Within HSE06, a defect pair of a silicon-on-germanium substitution and a missing germanium atom (Si_Ge–v_Ge) in rutile GeO₂ (charge -3, spin 1/2, about C1 symmetry, nucleus: O with 1 Si at 1.80 Å and 1 Ge at 1.93 Å, with the most spin) is found to have an a_iso(¹⁷O) of -58.3 MHz, an A_dip(¹⁷O) (A∥ = A_iso + 2A_dip) of -130 MHz, a site spin magnetisation (Voronoi-cell integration) of 0.847 electrons, a PAW-sphere s spin population of the atom of 0.014 electrons and a p contribution to the site's PAW-sphere spin magnetisation of 0.690 electrons.
Within rev-vdW-DF2, an ordered monolayer of the amine C6H7N (R-NH2 → RNH2*, R = phenyl) on Au(111) (clean surface) (packing density 3.92 molecules/nm², 2 per supercell) (remark: not checked against measurements; without the herringbone reconstruction; not every molecule is bonded to the surface) is found to have a per-molecule reaction energy ΔE_r (from the uncoated surface and gaseous reactant, ΔE_r < 0 favorable) of -0.91 eV and a grafting energy per unit area from the vapour onto the ungrafted surface (negative = favourable) of -3.6 eV/nm².
The band of the rock of CH3 bonded to Si (the highest in wavenumber of 3 such; 3 modes per cell) at the reacting site after the step O-H* + SiMe3(NMe2) → O-SiMe3* + HNMe2 on hydroxylated monoclinic ZrO2(001), with 7.5 bridging OH per nm² (1.1 nm² cell) was studied in PBEsol (remark: not checked against measurements; the product may have lower forms), where its IR intensity per cell with the field normal to the surface equals 14 km/mol.
A defect pair of a lanthanum-on-hafnium substitution and a nitrogen-on-oxygen substitution (La_Hf–N_O) in monoclinic HfO₂ [P2₁/c, no. 14] (charge -1, spin 1/2, on the O site with 4 Hf at a mean 2.20 Å, about C1 symmetry, nucleus: O with 2 Hf at 1.97 to 2.05 Å and 1 La at 2.23 Å, 4.45 Å from the atom with the most spin) was studied in r2SCAN on HSE06 geometries (remark: this charge is never the stable one; in a test radical the isotropic part was over 25% off the all-electron value), where its a_iso(¹⁷O) equals -9.72 MHz and its A_dip(¹⁷O) (A∥ = A_iso + 2A_dip) equals -3.86 MHz.
The F-S pair, with F off-centre on a vacant Ru site and S on the Ru site, in hexagonal Ru [P6₃/mmc, no. 194] (supercell of 96 sites, pair distance 2.59 Å, ideal sites 2.71 Å apart, no shared host neighbours, F with 3 neighbouring Ru) was studied in RPBE on rescaled r2SCAN geometries (remark: the same calculation in r2SCAN missed its lab check on indium's pairs in Cu and Ag; may include binding to the vacancy beside F; the interaction reaches far, so further shells and periodic images may matter), where its E_bind (> 0 attractive, < 0 repulsive) equals 1.013 eV.
Within r²SCAN, vacancy-compensated Mg-doped Pca2₁ ZrO₂, Mg on 6.25% of cation sites and vacancies on 3.12% of O sites ((111) film, 0% biaxial strain, Zr₃₀Mg₂O₆₂ SQS cell, homogeneous polarization switching via Pbcm with O crossing the cation planes) (remark: not checked against measurements) is found to have an energy barrier for polarization reversal of 160.8 meV per formula unit, an energy offset of the reversed-polarization state from the starting state, without dopant migration of 21.8 meV per formula unit and a spontaneous polarisation along c, taken as half the switched charge of 72.7 μC/cm2.
Within PBEsol on r2SCAN geometries, vacancy-assisted lanthanum migration in orthorhombic CMo₂ [Pbcn, no. 60] (substituting for Mo, with an Mo vacancy partner, cell setting a < c < b) (remark: not checked against measurements) is found to have a binding energy of the solute–vacancy pair (positive values mean binding) of 2.96 eV.
a vacuum-separated Hf₀.₅Zr₀.₅O₂ (001) slab containing 6 cation layers and constructed from the monoclinic structure (space group P21/c) (alternating planes of hafnium and zirconium, uptake of 2 HF per 27 Å² cell on each face) was studied in r2SCAN+rVV10 (remark: not checked against measurements; sensitive to the arrangement of H), where its average bond length d of OH with 2 cation neighbors on the lower-vacuum-level side equals 2.13 Å and its mean q_Bader of OH bound to 2 cations (face with lower E_vac) equals -0.65 e.
the reactant complex of the gas-phase oxidative addition Ir(acac)(CO) + GeH4 → IrH(GeH3)(acac)(CO) (singlet; acac: acetylacetonate) was studied in r2SCAN-D4//ωB97X-D3(BJ) (remark: not checked against measurements), where its enthalpy relative to the separated reactants at 298 K equals -9.4 kJ mol⁻¹.
a shorted metal-ferroelectric-metal structure of Pca2_1 HfO₂(001) with Ti-terminated TiN(111) as top and bottom electrodes (8 cation planes thick, rock-salt TiN strained to fit the film, abrupt single-domain model, polarization counted from cubic fluorite, with 1/2 O removed and 1/2 N added for each outermost cation at its top interface, polarized away from the top interface) was studied in r2SCAN+rVV10 (remark: not checked against measurements), where its out-of-plane zero-field polarization of the structure at the film center, relative to cubic fluorite equals 52.1 μC/cm2, its electric displacement D at the film center equals 51.5 μC/cm2, its through-thickness strain in the middle of the film relative to bulk strained to the same in-plane lattice equals -0.1 % and its average out-of-plane polar displacement of cations relative to anions in the bulk equals 0.29 Å.
Within PBE0-D3(BJ)//ωB97X-D3(BJ), the reaction of WBr₅ with SiHCl₃ to form W(SiCl₃)Br₄ and HBr in the gas phase (remark: not checked against measurements; strong spin-orbit coupling is left out) is found to have an activation enthalpy ΔH‡ at 298 K for the doublet pathway from isolated reactants of 102.3 kJ mol⁻¹.
Sr-Ge co-doped h-BN-like GaN (4.17% Sr, 4.17% Ge of cation sites), constrained to be planar (zero stress, one Ga₄₄Sr₂Ge₂N₄₈ special quasirandom structure (SQS)) was studied in HSE06 on r2SCAN+rVV10 geometries (remark: not checked against measurements), where its E_VBM − E_VBM(wurtzite), aligned at the anions equals 0.29 eV and its shift of the conduction band minimum from its wurtzite-phase value, referenced to the anions equals -0.12 eV.
A Ga atom (bonded to 6 O; 3.71 Å from the defect) at an O vacancy holding one H (charge -1; as H on metal; the missing O was bonded to 1 In and 2 Ga; nearest metals Ga at 1.7 Å, In at 1.9 Å, Ga at 2.1 Å, Ga at 3.1 Å and Ga at 3.6 Å) in amorphous In-Ga-O with In:Ga = 1:5 was studied in LAK on r2SCAN geometries (remark: such values missed their lab check; a learned potential made the glass; metals trap two of the electrons, and in HSE06 such forms are almost never as stable as charge +1), where its ⁷¹Ga quadrupole coupling constant (C_Q) equals -12.7 MHz.
gaseous CoCp(CO)(CNMe) (name: carbonyl(cyclopentadienyl)(methyl isocyanide)cobalt) was studied in ωB97M-V without VV10//ωB97X-D3(BJ) (remark: not checked against measurements), where its isotropic static electronic polarizability equals 19.6 Å³.
Within LAK on r2SCAN geometries, an H atom (of a hydroxyl; nearest O at 0.982 and 1.91 Å; its O has Zn at 2.07 Å (which has 4 O), Zn at 2.10 Å (4 O), In at 2.20 Å (5 O)) at interstitial H (charge -1; as a hydroxyl; nearest metals Zn at 2.3 Å, Zn at 2.3 Å, Zn at 2.6 Å, In at 2.6 Å and In at 2.6 Å) in amorphous In-Zn-O with In:Zn = 1:5 (remark: such values missed their lab check, which had only other elements; a learned potential made the glass; metals trap two of the electrons, and in HSE06 such forms are almost never as stable as charge +1) is found to have a ²H NMR quadrupolar coupling parameter C_Q of 0.242 MHz and an asymmetry η_Q of the quadrupole coupling tensor of 0.03.
Within HSE06 (partly with r2SCAN force constants) + T-matrix, Bi on Mg's site in MgO [Fm-3m] (charge +1) (remark: not checked against measurements; the defect's scattering is probably a little low; a charged defect's resonance can depend on the cell's size) is found to have a lowest-lying phonon scattering resonance frequency, phase-shift derived, sharp or broad of 3.4 THz.
A defect pair of a silicon-on-aluminum substitution and a zirconium-on-aluminum substitution (Si_Al–Zr_Al) in sapphire (Al₂O₃) (q = +1, S = 1/2, approximately C1 symmetry) was studied in HSE06 (remark: this charge is never the stable one), where its N↑ − N↓ summed over all Al atoms equals 0.04 electrons, its N↑ − N↓ summed over all O atoms equals 0.26 electrons, its N↑ − N↓ summed over all Si atoms equals 0.01 electrons and its N↑ − N↓ summed over all Zr atoms equals 0.69 electrons.
The etch step (*NH)(*O)Si(OH)2 + H2O(g) → (*O)Si(OH)3 + *NH2 (H2O breaking the Si-N back bond; once the site has reacted with 1 H2O) on amorphous Si₂N₂O surface bearing 1.7 NH₂ groups, 3.4 OH groups and 3.4 NH groups per square nanometer (Si center with bond distances of 1.62, 1.63 and 1.66 Å to O and 1.71 Å to N before reaction, 1.71 Å bond cleaved, 1.18 nm² simulation cell) was studied in HSE06-D3(BJ)//r2SCAN+rVV10 (remark: not checked against measurements; its edge-sharing tetrahedra may be unusually reactive; one patch of a glass that a learned potential made; one site of one small amorphous model; the surface is metastable, as it has a lower form), where its product energy relative to the separated reactants equals 0.98 eV.
Within HSE06 on r2SCAN geometries, interstitial O at the B core of the 30° Shockley partial in BAs [F-43m] (Burgers vector 1/6⟨112⟩, line along ⟨110⟩, glide plane (111), core structure: glide set, with its core atoms paired along the line, one defect per 13.5 Å of line) (remark: not checked against measurements) is found to have a lowest-formation-energy charge state in the dislocation core, E_F at midgap of 0.00 e and a lowest-formation-energy charge state in the bulk crystal, E_F at midgap of 0.00 e.
Within r2SCAN+rVV10, a 4-atom Pd cluster on bare GaAs(110) (lowest flat-lying form) (remark: an atom lies within the surface; the flat form isn't level) is found to have a shortest Pd-Pd bond length in the cluster of 2.73 Å, a shortest adsorbate–Ga(surface) distance of 2.39 Å, a net Bader charge of the cluster of -0.90 e, a net spin magnetization of the cluster by Hirshfeld partitioning of 0.0 μB and a cluster–substrate binding energy excluding the relaxation of the detached cluster (positive = bound) of 11.65 eV.
Within rev-vdW-DF2, the reaction Rh(acac)3* → Rh(acac)2* + acac* on Rh(111) precovered with 5.7 CO per nm² (1.57 nm² cell, acac: acetylacetonate) (remark: the saddle has no imaginary mode on a rigid slab; DFT didn't follow the whole path) is found to have a Rh-O bond length in the transition state (breaking bond) of 2.30 Å, a total net Bader charge of the adsorbed species in the TS geometry of -0.14 e and an E_ZPE(TS) − E_ZPE(IS) of -0.03 eV.
An In atom (bonded to 4 O; to 5 O without the defect; 2.24 Å from the defect) at an O vacancy (charge 0; the missing O was bonded to 4 In; nearest metals In at 1.4 Å, In at 2.1 Å, In at 2.2 Å, In at 2.5 Å and In at 3.8 Å) in amorphous multicomponent oxide with In, Ga and Zn cations in a mole ratio of 10:1:1 was studied in r²SCAN (remark: such values missed their lab check, which had only other elements; a learned potential made the glass; it may ionize in a larger cell), where its ¹¹⁵In quadrupole coupling C_Q (eQV_zz/h) equals -91 MHz and its asymmetry η_Q of the quadrupole coupling tensor equals 0.82.
Within r²SCAN, H_i at the 90° Shockley partial in cubic C [Fd3̄m, no. 227] (Burgers vector 1/6⟨112⟩, line along ⟨110⟩, glide plane (111), core structure: glide set, with the double-period reconstruction, one defect per 10.1 Å of line) (remark: not checked against measurements) is found to have a core-site defect level (+1/0) above bulk E_v of 0.51 eV, a core-site defect level (0/-1) above bulk E_v of 2.88 eV, a bulk defect level (+1/0) above E_v of 1.00 eV and a bulk defect level (0/-1) above E_v of 3.39 eV.
Within rev-vdW-DF2, an ordered monolayer of the silanetriol C11H27NO3Si (O-H* + R-Si(OH)3 → O-Si(OH)2R* + H2O, R = 11-aminoundecyl) on 4H-SiC(0001) surface with 1 ML OH (one per outermost Si atom) (packing density 4.07 molecules/nm², 1 per supercell) (remark: this kind of calculation missed its lab check; on the hexagonally stacked one of this polytype's two terraces; such tilts were far too large; the silanes aren't cross-linked) is found to have a chain tilt angle from the surface normal of 43 deg.
Within HSE06 on r2SCAN+rVV10 geometries, HfO₂ (polar orthorhombic, No. 29) doped with La and Nb on 6.25% and 6.25% of the cation sites respectively ((001) film, 0% biaxial strain, Hf₂₈La₂Nb₂O₆₄ SQS cell, homogeneous polarization switching with polar and spacer layers interchanged) (remark: not checked against measurements) is found to have an energy barrier for polarization reversal of 49.5 meV per formula unit.
the reactant complex of the gas-phase protolysis Al(CH3CH(CH3)O)(CH3)F + HF → Al(CH3CH(CH3)O)F2 + CH4 (singlet state) was studied in ωB97X-D3(BJ), where its Al–C distance (bond broken in the reaction) equals 1.93 Å, its MBO of the Al–C bond that breaks in the reaction equals 1.12, its H–F distance (bond broken in the reaction) equals 0.96 Å, its MBO of the H–F bond that breaks in the reaction equals 0.85, its Al–F distance (bond formed in the reaction) equals 2.10 Å and its Mayer bond order for the aluminum–fluorine bond established in the course of the reaction equals 0.33.
A surface Ge atom (bonded to 3 Ge, and to Ga of the adsorbate; 0.1 Å above the adsorbate-free surface's top heavy atom) beside the adsorbed product of the step Ge-H* + GaMe3 → Ge-GaMe2* + CH4 on (2×1)-reconstructed Ge(100) surface with each dimer atom capped by one H (adsorbate coverage of 0.78 per nm²) was studied in PBEsol ΔSCF on r2SCAN+rVV10 geometries (remark: its lab check passed, but had no case like this; a 3p hole stands in for the 3d one; the product may have lower forms), where its E_B(Ge 3d5/2) (adsorbate-free surface E_vac = 0, calibrated to one experimental line) equals 33.54 eV and its Ge 3d5/2 chemical shift referenced to the substrate's own Ge 3d5/2 line equals -0.17 eV.
The reaction Li* + en(g) → Li(en)* (en = ethylenediamine) at a top Li atom (originally bonded to 5 F) on LiF(100) (cell area 1.18 nm²) was studied in rev-vdW-DF2//r2SCAN+rVV10 (remark: not checked against measurements), where its ligand uptake energy (negative = exothermic) equals -0.61 eV.
the reaction NiCp(NO)* → Ni(cyclo[CCHCHCHCH])(NO)* + H* on Al/Ni-terminated NiAl(110) precovered with 4.3 C2H5 per nm² (0.94 nm² cell) was studied in harmonic transition-state theory on optB88-vdW//rev-vdW-DF2 (remark: the same calculation in rev-vdW-DF2 missed its lab check on clean surfaces' barriers; the layer rearranges into a higher form than its reference, and a lower one may exist; the barrier may be too high, as the path starts above the reactants' lowest state; may be too fast, as any rise to the separated fragments isn't counted), where its log10 k_f(200 °C) in s⁻¹ equals -5.8, its log10 k_f(300 °C) in s⁻¹ equals -2.5 and its log10 k_f(400 °C) in s⁻¹ equals -0.2.
Within rev-vdW-DF2, atomic sulfur adsorbed on the Si–Ti-terminated (0001) surface of Ti₅Si₃ (sulfur in the energetically favored site, area density 2.1 nm⁻²) is found to have a S vib. freq. (fixed host, min. of 3 modes) of 208 cm-1, a S vib. freq. (fixed host, 2nd highest of 3 modes) of 215 cm-1 and a highest of the three vibrational frequencies of S (host atoms fixed) of 285 cm-1.
the gas-phase proton-transfer reaction Sc(NH₂)Br₂ + NH₃ → Sc(NH₂)₂Br + HBr was studied in ωB97X-D3(BJ), where its length of the new scandium–nitrogen bond in the first reaction product equals 1.97 Å, its Mayer bond order between the newly bonded Sc and N atoms in the first product equals 1.06, its Hirshfeld charge of Sc in the first product equals 0.71 e, its new H–Br bond length in the second product equals 1.42 Å and its second-product Mayer bond order for the newly created H–Br bond equals 0.99.
The oxygen self-interstitial (Oᵢ) in A-La₂O₃ (net spin moment: 0 μB for charge 0, 1 μB for charge -1, metastable defect configuration for charge -1) was studied in r2SCAN + one-dimensional multiphonon theory with HSE06 coupling (remark: one charge is never the lowest (negative U); depends on the cell's size; from an extrapolated curve; such values missed their lab check badly, and real capture can be far faster), where its direct non-radiative multiphonon capture cross-section for electrons at 300 K, defect initially in charge state 0 equals 4.3e-17 cm².